Simulation summary

substitutional Se on the site of a threefold N with two Si and one Ga neighbours, near the Si3N4/polar Al0.25Ga0.75N interface, 1.3 Å inside a-Si3N4, from interface 1, the metal face (0001) of Al0.25Ga0.75N against Si3N4 | r²SCAN (remark: one site in one model; not checked against measurements) | passivation reaction energy (negative if exothermic) exchanging atoms with trigonal Se and N2 molecules (Fermi level at mid-gap of Al0.25Ga0.75N) 0.55 eV